First-principles data

We ran r2SCAN on tetragonal TbCo4B4 [P42/nmc, tetragonal] (remark: 4f moments left out) and found that its relative change in magnetic moment per unit volumetric strain, (dM/M)/(dV/V) is 2.44 and its bulk modulus under hydrostatic loading is 234 GPa. We ran r2SCAN on tetragonal Ni2PdSe2 [I4/mmm, tetragonal] and found that its relative change in magnetic moment per unit volumetric strain, (dM/M)/(dV/V) is 12.7 and its bulk modulus under hydrostatic loading is 99.7 GPa. We ran r2SCAN+U on monoclinic Ti2VO5(OH) [P21/c, monoclinic] and found that its relative change in magnetic moment per unit volumetric strain, (dM/M)/(dV/V) is 0.16 and its bulk modulus under hydrostatic loading is 164 GPa. We ran r2SCAN on tetragonal Fe9ZnSi2 [I4/mmm, tetragonal] and found that its relative change in magnetic moment per unit volumetric strain, (dM/M)/(dV/V) is 1.03 and its bulk modulus under hydrostatic loading is 159 GPa. When Y6ScMg5 [Immm] is calculated with r2SCAN, the relative change in magnetic moment per unit volumetric strain, (dM/M)/(dV/V) is 2.01 and the bulk modulus under hydrostatic loading is 43.4 GPa. When Ca6Ge2N [Fm-3m] is calculated with r2SCAN, the relative change in magnetic moment per unit volumetric strain, (dM/M)/(dV/V) is 0.14 and the bulk modulus under hydrostatic loading is 41.6 GPa. We ran r2SCAN on orthorhombic ordered Ba0.4Sr0.4Ca0.2 [Immm, orthorhombic] and found that its relative change in magnetic moment per unit volumetric strain, (dM/M)/(dV/V) is -0.01 and its bulk modulus under hydrostatic loading is 10.8 GPa. We ran r2SCAN on monoclinic V2Cr4Al3C3 [C2/c, monoclinic] and found that its relative change in magnetic moment per unit volumetric strain, (dM/M)/(dV/V) is 3.94 and its bulk modulus under hydrostatic loading is 154 GPa. When monoclinic MnNi3Cu4 [C2/m, monoclinic] is calculated with r2SCAN, the relative change in magnetic moment per unit volumetric strain, (dM/M)/(dV/V) is 0.62 and the bulk modulus under hydrostatic loading is 173 GPa. We ran r2SCAN on rhombohedral SrCr6S8 [R-3, rhombohedral] and found that its relative change in magnetic moment per unit volumetric strain, (dM/M)/(dV/V) is 0.49 and its bulk modulus under hydrostatic loading is 54.3 GPa. We ran r2SCAN on ScZrCoRh [F-43m] and found that its relative change in magnetic moment per unit volumetric strain, (dM/M)/(dV/V) is 1.37 and its bulk modulus under hydrostatic loading is 141 GPa. When Mg15V [P-6m2] is calculated with r2SCAN, the relative change in magnetic moment per unit volumetric strain, (dM/M)/(dV/V) is 0.25 and the bulk modulus under hydrostatic loading is 42.1 GPa.